Calculated properties

* ordered Sn₀.₂₅Ge₀.₇₅O₂ [No. 12], under uniaxial strain of +1% in the [100] direction: PET-OMAD-S+D3(BJ) (machine-learned potential) E_strain 0.490 meV atom⁻¹, uniaxial stress (+ tensile, − compressive) 1.581 GPa